Computed values

Calculations on perovskite gadolinium orthochromite with DFT-r2SCAN (remark: the magnetic order is undecided) yield a net magnetic moment μ of 0.00 Bohr magnetons per atom. With B3LYP, we obtain for Al<sub>8</sub>BiGa<sub>3</sub>P<sub>12</sub> (#1) a net magnetic moment μ of 0.00 Bohr magnetons per atom. Experimentally, CoMn2O4 (spinel) has a saturation moment per atom of 0.014 μB (4 K). With DFT-r2SCAN, we obtain for tetragonal spinel cobalt manganite a net magnetic moment μ of 0.71 Bohr magnetons per atom. With DFT-r2SCAN, we obtain for BaGd2Te4 (Pnma) (remark: the magnetic order is undecided) a net magnetic moment μ of 0.00 Bohr magnetons per atom. Calculations on mercurous perrhenate (#14) with r²SCAN+rVV10 yield a net magnetic moment μ of 0.00 Bohr magnetons per atom. Calculations on Au<sub>12</sub>Cu<sub>6</sub>Li (#148) with DFT-r2SCAN yield a net magnetic moment μ of 0.00 Bohr magnetons per atom. Calculations on Ge<sub>3</sub>Mg<sub>2</sub>O<sub>8</sub> (#212) with HSEsol yield a net magnetic moment μ of 0.00 Bohr magnetons per atom. Calculations on Ga<sub>2</sub>MgN<sub>4</sub>Si (#121) with HSE06+D3 yield a net magnetic moment μ of 0.00 Bohr magnetons per atom. With r²SCANh, we obtain for CoAl2O4 (Fd-3m) a net magnetic moment μ of 0.00 Bohr magnetons per atom. Calculations on AlO<sub>8</sub>RbTi<sub>3</sub> (#8) with DFT-r2SCAN yield a net magnetic moment μ of 0.00 Bohr magnetons per atom. With DFT-r2SCAN, we obtain for Cu4BiP10 (R3m) a net magnetic moment μ of 0.00 Bohr magnetons per atom. Calculations on AsTeY<sub>2</sub> (#166) with r²SCAN+rVV10 yield a net magnetic moment μ of 0.00 Bohr magnetons per atom. Calculations on GePd<sub>72</sub>Si<sub>23</sub> (#1) with DFT-r2SCAN yield a net magnetic moment μ of 0.00 Bohr magnetons per atom. With DFT-r2SCAN, we obtain for CuFe<sub>48</sub>Sn<sub>15</sub> (#42) a net magnetic moment μ of 1.99 Bohr magnetons per atom. With DFT-r2SCAN, we obtain for Bi<sub>3</sub>O<sub>6</sub>Sm (#206) (remark: 4f moments left out) a net magnetic moment μ of 0.00 Bohr magnetons per atom. With r²SCAN+rVV10, we obtain for HfO<sub>3</sub>Tl<sub>2</sub> (#11) a net magnetic moment μ of 0.00 Bohr magnetons per atom. With DFT-r2SCAN, we obtain for Co<sub>2</sub>Ni<sub>3</sub>Tb (#65) (remark: 4f moments left out) a net magnetic moment μ of 0.76 Bohr magnetons per atom. Calculations on Cu2HgSnSeS3 (Cm) with DFT-r2SCAN yield a net magnetic moment μ of 0.00 Bohr magnetons per atom. Calculations on BaO<sub>15</sub>Sr<sub>4</sub>Ti<sub>5</sub> (#123) with DFT-HSE06 yield a net magnetic moment μ of 0.00 Bohr magnetons per atom. Calculations on GeLaRu (#129) with DFT-r2SCAN yield a net magnetic moment μ of 0.00 Bohr magnetons per atom. Calculations on B<sub>2</sub>Mo<sub>2</sub>Ru (#127) with DFT-r2SCAN yield a net magnetic moment μ of 0.26 Bohr magnetons per atom. With r²SCAN+U, we obtain for O<sub>3</sub>Rb<sub>2</sub>V (#63) (remark: the magnetic order is undecided) a net magnetic moment μ of 0.17 Bohr magnetons per atom. Experiment gives MnPtSb (F-43m) a saturation moment per atom of 1.33 μB (C1_b half-Heusler). Calculations on MnPtSb (F-43m) with DFT-r2SCAN yield a net magnetic moment μ of 1.39 Bohr magnetons per atom. Calculations on B<sub>6</sub>Er<sub>2</sub>Rh<sub>9</sub> (#191) with DFT-r2SCAN (remark: 4f moments left out) yield a net magnetic moment μ of 0.00 Bohr magnetons per atom. With DFT-HSE06, we obtain for 6H hexagonal perovskite Ba<sub>3</sub>O<sub>9</sub>SrTa<sub>2</sub> a net magnetic moment μ of 0.00 Bohr magnetons per atom. Calculations on PbSnTeSe (R3m) with HSEsol yield a net magnetic moment μ of 0.00 Bohr magnetons per atom. With r²SCAN+rVV10, we obtain for L12 scandium trialuminide a net magnetic moment μ of 0.00 Bohr magnetons per atom. Calculations on Cu<sub>2</sub>KSe<sub>4</sub>V (#40) with DFT-r2SCAN yield a net magnetic moment μ of 0.00 Bohr magnetons per atom. With DFT-r2SCAN, we obtain for Ge<sub>2</sub>Li<sub>2</sub>Pt (#141) a net magnetic moment μ of 0.00 Bohr magnetons per atom. Calculations on As<sub>3</sub>Pd<sub>3</sub>Sr<sub>2</sub> (#63) with DFT-r2SCAN yield a net magnetic moment μ of 0.00 Bohr magnetons per atom. Calculations on CrO<sub>48</sub>Sc<sub>7</sub>W<sub>12</sub> (#1) with DFT-r2SCAN (remark: the magnetic order is undecided) yield a net magnetic moment μ of 0.04 Bohr magnetons per atom. With r²SCANh, we obtain for Ba<sub>16</sub>O<sub>48</sub>SiTi<sub>3</sub>Zr<sub>12</sub> (#107) a net magnetic moment μ of 0.00 Bohr magnetons per atom.